| Formula | Space group | Functional | Remark | Result |
|---|---|---|---|---|
| Ti₃Rh | Fm3̄m, No. 225 | LAK | not the ground state | spin polarisation near the Fermi level -52.93 %; largest spin moment on one atom 1.395 μB |
| KLiZnTe₂ | P3m1, No. 156 | optB86b-vdW | - | volume 29 Å³/atom |